Computed values

Within PBEsol+SOC, cubic W-Co-Cu compound WCoCu4 (F-43m, cubic) is found to have a magnetic moment of 0.1 Bohr magnetons per atom.